Calculated properties

Calculations on CpNi(allyl)/Al(CH3)3/H2 thermal ALD of Ni2Al3 on Al-terminated Ni2Al3(10-11) (doses: 10 Pa for 2 s then 100 Pa for 10 s then 100 Pa for 10 s, with 5 s purges) with a mean-field microkinetic model on optB88-vdW//rev-vdW-DF2 (worse than guessing on published processes) (remark: this model missed its lab check; growth from the precursor alone may be false; the model has no sink for the precursor's carbon, so any that stays limits growth; no growth of Ni2Al3, with solid C favoured; that may be false, as this functional puts deposition too far uphill) yield a net areal density of Al atoms added per cycle at 100 °C of 0.00 atoms/nm², a net areal density of Ni atoms added per cycle at 100 °C of 0.00 atoms/nm², a net areal density of Al atoms added per cycle at 200 °C of 0.026 atoms/nm², a net areal density of Ni atoms added per cycle at 200 °C of 0.024 atoms/nm², a net areal density of Al atoms added per cycle at 300 °C of 0.0060 atoms/nm² and a net areal density of Ni atoms added per cycle at 300 °C of 0.00 atoms/nm².
With optB86b-vdW on r2SCAN geometries, we obtain for a Ta_Nb center in cubic NbC in Fm-3m (Δμi ≤ 0 and vacancy E_f ≥ 0 as the only bounds on the rich limits, no limits from other compounds) (remark: not checked against measurements) a defect formation energy of dissolved Ta, Nb-rich chemical potentials, bulk Ta reference of -1.30 eV and a defect formation energy of dissolved Ta, C-rich chemical potentials, bulk Ta reference of -1.43 eV.
With ωB97M-V//ωB97X-D3(BJ), we obtain for the vapor-phase oxidative addition (OA) step RhH(CO)3 + HBr → RhH2Br(CO)3 (remark: this method missed its lab check on activation energies) an enthalpy of activation at 298 K (singlet pathway, from separated reactants) of 14.6 kJ/mol.
Calculations on monolayer AlSe (GaSe type) on monolayer ZrS2, parallel-stacked, AbC AbbA (site letters run upward, cations lowercase and anions uppercase, layers constrained to equal in-plane lattice constants) with rev-vdW-DF2 (remark: not checked against measurements; sensitive to the choice of valence shells) yield a vertical distance between the nearest atomic planes of adjacent layers of 3.052 angstrom.
With r2SCAN ΔSCF on r2SCAN+rVV10 geometries, we obtain for a C atom (in C5HF6O2, which has no bond to the surface; bonded to 3 F and C; one of 2 alike) of reacted hexafluoroacetylacetone (enol) (split into C5HF6O2 (with no bond to the surface) and H (on N)) on AlN(0001), with NH2 on three in four of the top Al atoms and NH3 on the rest (coverage 1.00 per nm²) (remark: not checked against measurements; the slab has an unscreened polarization field; other products may be lower) a carbon 1s core-level shift relative to C bonded to 3 F and C in hexafluoroacetylacetone vapour, averaged over 2 such atoms of -3.07 eV, an initial-state part of the C 1s shift (relative to C bonded to 3 F and C in gaseous Hhfac, a mean over 2 such atoms) of -2.04 eV and a final-state (screening) part of the C 1s shift (relative to C bonded to 3 F and C in gaseous Hhfac, a mean over 2 such atoms) of -1.03 eV.
Calculations on 4 layers of GaSe stacked AbbA CaaC AbbA BccB (anion sites in capitals) (stacking written from the bottom layer up, anion sites capitalized) with DFT-LDA (remark: not checked against measurements) yield a lattice constant set equal to that of the freestanding monolayer of 3.706 angstrom, an electrostatic potential offset between vacuum plateaus (top minus bottom) of -30.2 mV and an out-of-plane 2D polarisation (positive upwards) of -0.267 pC/m.
Calculations on the band of the bend of OH bonded to Si (mixed with the Si-O stretch of OH bonded to Si; motion of the slab's own bonds; the higher in wavenumber of 2 such; one mode per cell) at the reacting site after the step Mo(CO)6 → Mo(CO)5* + CO on hydroxylated α-cristobalite SiO2(101) (single silanols, 4.9 OH/nm²) (A_cell = 1.6 nm²) with r2SCAN+rVV10 (remark: such values missed their lab check in r2SCAN+rVV10; the product may have lower forms) yield a harmonic normal-mode frequency of 975 cm^-1.
Calculations on an ordered monolayer of the silanetriol C12H28O3Si (O-H* + R-Si(OH)3 → O-Si(OH)2R* + H2O, R = dodecyl) on hydroxylated m-HfO2(-111) (terminal OH: 2.3 per nm², bridging OH: 2.3 per nm²) with optB88-vdW on rev-vdW-DF2 geometries (remark: not checked against measurements; the silanes aren't cross-linked; a small difference, which magnifies errors; at one density or more, protons moved, so the layer isn't quite the equation's product; at one density or more, includes a rearrangement of the surface) yield a differential reaction energy per molecule from 2.29 to 4.58 molecules/nm² (negative = favorable) of -1.8 eV.
With ωB97X-D3(BJ), we obtain for gaseous NbCl4(OiPr)⁺ (doublet, cation of: tetrachloro(isopropoxo)niobium) (remark: the ion is at best metastable) a ∠(Cl–Nb–O)_max of 106 °.
With harmonic transition-state theory on RPBE//rev-vdW-DF2, we obtain for the surface reaction Al(Me-amd)Cl(ads) → Al(Me-amd)(ads) + Cl(ads) on RuAl(110) with mixed Al/Ru termination (Me-amd: N,N'-dimethylacetamidinate) a base-10 logarithm of the forward reaction rate constant in s⁻¹ at 200 °C of 13.0, a base-10 logarithm of the forward reaction rate constant in s⁻¹ at 300 °C of 13.1, a base-10 logarithm of the forward reaction rate constant in s⁻¹ at 400 °C of 13.1 and a log10 of the backward rate constant in site⁻¹ s⁻¹ at 300 °C and unit coverages of 10.3.
Calculations on Mg and Hf co-doped wurtzite Al0.67Sc0.33N (4.17% and 4.17% of cation sites, respectively) (no applied stress, one quasirandom Al28Sc16Hf2Mg2N48 supercell, single-domain homogeneous reversal by way of the h-BN-type structure) with r2SCAN+rVV10 (remark: not checked against measurements; probably an upper bound) yield a polarization reversal barrier of 52.9 meV per formula unit.
Calculations on TaBr5 + SiH(CH3)3 → TaHBr4 + SiBr(CH3)3 (gas-phase ligand exchange) with ωB97M-V//ωB97X-D3(BJ) (remark: not checked against measurements) yield a ΔH of reaction at 298 K of -4.7 kJ/mol, a Gibbs free energy of the products relative to the reactants at 100 °C and 1 bar of -9.9 kJ/mol, a Gibbs free energy of the products relative to the reactants at 200 °C and 1 bar of -11.5 kJ/mol, a Gibbs free energy of the products relative to the reactants at 300 °C and 1 bar of -13.2 kJ/mol and a Gibbs free energy of the products relative to the reactants at 400 °C and 1 bar of -14.8 kJ/mol.
Calculations on one impact of a neutral 25 eV He atom on Br-passivated 2×1 Si(100) surface with each dimer atom capped by a single Br (normal incidence at 0 K, aimed 0.1 Å off the highest Si, the path missing an Br 2.1 Å above the top by 0.77 Å and a top-level Si by 0.10 Å, z measured downward from the host's highest atom, negative above it) with r2SCAN molecular dynamics (remark: one trajectory, not a mean) yield a nearest-neighbor distance dNN of the projectile at 0.4 fs of 3.07 angstrom, a nearest-neighbor distance dNN of the projectile at 2.2 fs of 2.45 angstrom, a nearest-neighbor distance dNN of the projectile at 4.1 fs of 1.85 angstrom, a nearest-neighbor distance dNN of the projectile at 6.2 fs of 1.32 angstrom, a nearest-neighbor distance dNN of the projectile at 7.7 fs of 1.14 angstrom and a nearest-neighbor distance dNN of the projectile at 8.8 fs of 1.20 angstrom.
With TASK on r2SCAN+rVV10 geometries, we obtain for 2H-WS2:F (P63/mmc, 6.25% S-site substitution, [F] = 2.3×10²¹ cm⁻³) (no SOC, bulk layered, periodic neutral dopants at the undoped r2SCAN+rVV10 lattice constants, m site) (remark: not checked against measurements; another form is close in energy, and other methods may prefer it) a spin magnetic moment per dopant atom of 1 μ_B, a local magnetic moment of F of 0.04 μ_B and a magnetization on the sites adjacent to F of 0.87 μ_B.
Calculations on zinc blende GaN with Li on 8.33% of the cation sites and P on 8.33% of the cation sites (stress-free, one quasi-random Ga40Li4P4N48 cell) with HSE06 on r2SCAN+rVV10 geometries (remark: this method missed its lab check) yield a calculated E_gap (counting any defect levels) of 2.0 eV.
Calculations on an O atom (bonded to 2 In and 2 Zn; 2.64 Å from the defect) at an O vacancy holding one H (charge +1; as H on metal; the missing O was bonded to 3 In and 1 Zn; nearest metals In at 2.0 Å, In at 2.1 Å, Zn at 2.5 Å, In at 2.6 Å and Zn at 3.2 Å) in amorphous In-Ga-Zn oxide (In:Ga:Zn = 2:1:3) with r2SCAN meta-GGA (remark: not checked against measurements; a learned potential made the glass; without the cell's charged background, about 0.2 eV higher per unit of positive charge; with the core hole its sign may differ) yield an initial-state contribution to the O 1s binding energy shift from the average over O atoms in the defect-free film of 0.67 eV and an initial-state chemical shift of the O 1s XPS binding energy from the same atom's defect-free value of 0.10 eV.
Calculations on the gas-phase B(CH3)3 + NH2 abstraction product complex before separation into B(CH2)(CH3)2 and NH3 (doublet state) with PW6B95-D3(BJ)//ωB97X-D3(BJ) (remark: not checked against measurements) yield a H − H(separated reactants) at 298 K of -82.6 kJ/mol.
Calculations on one Sc atom on free-standing monolayer 1H-WS2 with two neighbouring S vacancies in the upper face with RPBE on r2SCAN+rVV10 geometries (remark: not checked against measurements) yield a top-to-bottom penetration barrier (Eb) from the as-landed adsorbed state of 5.40 eV and an activation energy for passing through the sheet from below, starting from the landing site of 3.36 eV.
Calculations on the combined attack of HF and H3O⁺ on a Ti(OH)F2-OTi(OH)3 cluster representing TiO2 with Ti–O bond rupture in aqueous medium (1 M pre-complexed etchant, +3 explicit H2O, new metal-ligand bond forms first) with LC-ωPBE-D3(BJ)/SMD//B3LYP-D4 (remark: this method missed its lab check; the change with temperature is unreliable; the metal has fewer neighbors than in many solids, so may react far more easily than its film; the metal may hold too few waters; ωB97M-V's barriers on metals are below measured ones; forms with a further bridge, which can be much lower, were left out) yield a log10 of the Eyring rate constant per bond (s⁻¹) at 80 °C and 1 M preassociated etchant of 4.7.
Calculations on a Ga atom (bonded to 4 O at 1.80 to 1.89 Å) in amorphous phase of In-Ga-Zn-O with 4:1:1 cation stoichiometry (defect-free quenched configuration #6) with r2SCAN with semicore states (remark: such values missed their lab check; a learned potential made the glass) yield a quadrupole interaction constant C_Q of the ⁷¹Ga nucleus of 23.6 MHz.
Calculations on the F_O-F_O complex in C-type Y2O3 (net charge 0 e) with r2SCAN meta-GGA (remark: such values missed their lab check, which had only other elements) yield an Y 3d XPS binding energy shift from the pristine host (initial-state approximation, one atom 1.7 Å away from the defect center) of 0.38 eV, an Y 3d XPS binding energy shift from the pristine host (initial-state approximation, one atom 2.6 Å away from the defect center) of 0.18 eV, an Y 3d XPS binding energy shift from the pristine host (initial-state approximation, one atom 2.8 Å away from the defect center) of 0.33 eV, an Y 3d XPS binding energy shift from the pristine host (initial-state approximation, one atom 3.2 Å away from the defect center) of 0.03 eV, an initial-state ΔEB(Y 3d), defective minus perfect crystal, for a single atom 3.4 Å from the defect centre (lower signed value of 2 site types there) of 0.14 eV and an initial-state ΔEB(Y 3d) w.r.t. perfect crystal (one atom at r = 3.4 Å from defect center, higher-valued of 2 site types at this r) of 0.23 eV.
Calculations on an O atom (neighbours Ga at 1.86 Å (which has 5 O), Ga at 1.92 Å (5 O), In at 2.24 Å (5 O)) in amorphous indium gallium oxide with an atomic In:Ga ratio of 3:1 (defect-free, melt-quenched sample 6, broadened by 1 eV, energy scale aligned to the experimental peak of ZnO) with r2SCAN with a full core hole (remark: such values missed their lab check; a learned potential made the glass) yield an oxygen K-edge XAS onset (0.25 Mb cross-section threshold) of 532.21 eV, an E_centroid (O K-edge XAS, 528–548 eV) of 538.89 eV, an O K-edge XAS peak position (1st of 3 peaks) of 534.8 eV, an absorption peak position E_peak at the O K edge (peak 2 of 3) of 538.7 eV and an O K-edge XAS peak energy E_peak (3rd of 3) of 542.6 eV.
Calculations on a Pd_Ga center in GaN (charge -1, spin 1, about Cs symmetry, nucleus: N with 3 Ga at 1.90 to 1.91 Å and 1 Pd at 2.14 Å, 2.14 Å from the atom with the most spin) with HSE06 hybrid DFT yield a ¹⁴N Fermi contact hyperfine constant of 16.8 MHz, a ¹⁴N anisotropic hyperfine constant b (A∥ = a + 2b) of 5.16 MHz, a ¹⁴N quadrupole coupling constant e²qQ/h of 0.40 MHz, a quadrupole asymmetry parameter of 0.80, a ∫(ρ↑ − ρ↓) dV over the atom's Voronoi cell of 0.219 electrons and a Ns↑ − Ns↓ in the atom's PAW sphere of 0.014 electrons.
With harmonic transition-state theory on rev-vdW-DF2, we obtain for the Ru(acac)2(CO)2* → Ru(CH3C(O)CHC(CH2)O)(acac)(CO)2* + H* step on ruthenium (10-15) bearing 5.9 adsorbed Si atoms per nm² (1.69 nm² cell, acac: acetylacetonate) (remark: this method missed its lab check on clean surfaces' barriers; may be too fast, as any rise to the separated fragments isn't counted) a base-10 logarithm of the forward reaction rate constant in s⁻¹ at 200 °C of 9.2, a base-10 logarithm of the forward reaction rate constant in s⁻¹ at 300 °C of 9.6, a base-10 logarithm of the forward reaction rate constant in s⁻¹ at 400 °C of 10.0 and a log10 of the reactive sticking coefficient at 300 °C of 0.0.
With TASK, we obtain for an H interstitial near where SiO2 meets the (1-100) face of GaN (3.3 Å from interface 1 in a-SiO2, bonded to 1 O for q = +1 and to 1 Si for q = -1) (remark: one site in one model; its depth differs with its charge; the same calculation in HSE06 missed its lab check) an effective U for charge state 0 of -3.78 eV.
With r2SCAN meta-GGA, we obtain for an O atom (bonded to 2 In and 1 Ga; 2.67 Å from the defect) at an O vacancy holding two H (charge +2; as one H on metal and a hydroxyl; the missing O was bonded to 3 In and 1 Ga; nearest metals In at 2.0 Å, In at 2.2 Å, Ga at 2.4 Å, In at 2.8 Å and In at 3.8 Å) in amorphous indium gallium oxide with an atomic In:Ga ratio of 1:1 (remark: not checked against measurements; a learned potential made the glass; without the cell's charged background, about 0.2 eV higher per unit of positive charge; with the core hole its sign may differ) an initial-state contribution to the O 1s binding energy shift from the average over O atoms in the defect-free film of 0.21 eV and an initial-state chemical shift of the O 1s XPS binding energy from the same atom's defect-free value of 0.02 eV.
With r2SCAN+rVV10, we obtain for a surface O atom (bonded to H and Zr, and to Hf of the adsorbate; 0.9 Å above the adsorbate-free surface's top heavy atom) beside intact adsorbed HfI4 on hydroxylated monoclinic ZrO2(-111) surface (4.5 bridging OH/nm²) (adsorbed at an areal density of 0.75/nm²) (remark: a bond of the surface opens) a bond length d(O-H) of 0.96 angstrom, a bond length d(O-Zr) of 2.17 angstrom and a length of the O-Hf bond to the adsorbed species of 2.09 angstrom.
Calculations on the TS for gas-phase protolytic ligand exchange between HfCl4 and HN(CH3)2 forming Hf(N(CH3)2)Cl3 with release of HCl (S = 0 pathway) with ωB97X-D3(BJ) yield a length of the breaking Hf–Cl bond of 3.41 angstrom, a Mayer bond order of the scissile hafnium–chlorine bond of 0.15, a length of the breaking H–N bond of 1.96 angstrom, a Mayer bond order of the scissile hydrogen–nitrogen bond of 0.04, a forming Hf–N bond length of 2.01 angstrom and a MBO(Hf···N) for the bond being formed of 1.07.
Calculations on an O atom (bonded to 1 Ga and 3 Zn at 1.85 to 2.29 Å) in amorphous gallium zinc oxide with an atomic Ga:Zn ratio of 1:1 (defect-free quenched configuration #5) with r2SCAN with semicore states (remark: such values missed their lab check; a learned potential made the glass) yield a C_Q (e²qQ/h) of ¹⁷O of -3.37 MHz.
With DD-PBE0 on HSE06 geometries, we obtain for the V_Si-B_Si complex in 3C-SiC (3C polytype, charge -1, spin 1, about Cs symmetry, nucleus: Si with 4 C at 1.85 to 1.90 Å, 3.72 Å from the atom with the most spin, mean of 4 alike) (remark: the ground state is unsure; may be spin-contaminated) a ∫(ρ↑ − ρ↓) dV over the atom's Voronoi cell of 0.010 electrons.
With rev-vdW-DF2//r2SCAN+rVV10, we obtain for the reaction H(g) → H(surface) on H/β-Si3N4(10-10) (13.6 adatoms per nm² on the initially bare surface) (A = 1.32 nm² per surface cell) (remark: not checked against measurements; a rebuilt layer, which a real surface needn't reach) a coverage-averaged reaction energy, 0 → this coverage of -3.31 eV.
With PBEsol on r2SCAN geometries, we obtain for interstitial Pd (Pd_i) diffusion in trigonal Nb2N in P-31m (remark: not checked against measurements; a lower, disordered structure isn't counted) a migration barrier within the (001) plane of 0.90 eV, a migration energy for three-dimensional diffusion of 2.48 eV and a formation energy of the highest transition state for Pd migration, referenced to bulk Pd of 6.36 eV.